Computed values

gaseous PH2(SiMe3), name: (trimethylsilyl)phosphine by G0W0@ωB97X-D3(BJ)//ωB97X-D3(BJ) (remark: not checked against measurements) => vertical ionization energy from occupied level 11 (counted from the HOMO, degenerate levels as one) 22.2 eV, vertical ionization energy from occupied level 12 (counted from the HOMO, degenerate levels as one) 23.1 eV